Computed values

ε-NiIn (P6/mmm) / DFT-PBEsol / c-axis resistivity–mean free path product 6.034 10⁻¹⁶ Ω m²
orthorhombic CdHg₂S₂Se (#36) / DFT-PBEsol / Voigt–Reuss–Hill shear modulus 15.27 GPa / isotropic Young's modulus in the Voigt–Reuss–Hill (VRH) scheme 42.04 GPa / Poisson's ratio (Voigt–Reuss–Hill average) 0.377 / isotropic aggregate VP 3.341 km/s / S-wave velocity of the polycrystalline material 1.485 km/s / Debye characteristic temperature from elastic data 167.8 K
monoclinic HgZn₄SeTe₄ (#8), +1.5% (001) biaxial strain / DFT-HSE06 / min. optical phonon freq. at Γ (imag. as negative) 31.15 cm-1
orthorhombic Y₂AgHgGa₄Al₂ (#21) / DFT-HSE06 / bulk modulus K 83 GPa